Simulation summary

compound, system, theory, remark, result
"hydroxylated wurtzite ZnO(0001), with 5.6 bridging OH per nm²", "ordered monolayer of the aminosilane C12H29NSi (O-H* + R-SiMe2(NMe2) → O-SiMe2R* + HNMe2, R = octyl), 2.77 molecules/nm², 1 per cell", r2SCAN+rVV10 on rev-vdW-DF2 geometries, this kind of calculation missed its lab check; the polar slab has an unscreened field; such changes were mostly too negative, "surface-dipole contribution to the work function change on coating (vacuum-level step, no band bending) 0.82 eV"
clean (10-10) facet of AlN, "ordered monolayer of the alcohol C8H18O (R-OH → RO* + H*, R = octyl, H* on a surface anion), 4.32 molecules/nm², 2 per cell", optB88-vdW on rev-vdW-DF2 geometries, this kind of calculation missed its lab check; such changes were mostly too negative, "surface-dipole contribution to the work function change on coating (vacuum-level step, no band bending) -0.18 eV"
clean iridium (111) surface, "ordered monolayer of the thiol C12H23F3S (R-SH → RS* + ½ H2, R = 12,12,12-trifluorododecyl), 3.14 molecules/nm², 1 per cell", BEEF-vdW on rev-vdW-DF2 geometries, this kind of calculation missed its lab check; such changes were mostly too negative, work function change upon coating -0.53 eV